Calculated properties

Q: What does PET-OMat-S (machine-learned potential) give for Zr3PtAl3Ge2 (P-62m, #189)?
A: The formation energy per atom is -0.77 eV/atom.

Q: What does HSE06 hybrid DFT give for K2PtH4 (I4/mmm, #139)?
A: The formation energy per atom is -0.48 eV/atom.

Task: estimate the DFT (PBEsol) result for Rb2AuF (R-3m, #166).
Answer: formation energy per atom -1.31 eV/atom

Q: What does r2SCAN meta-GGA give for TiNb2Sn (P42/mmc, #131)?
A: The formation energy per atom is -0.25 eV/atom.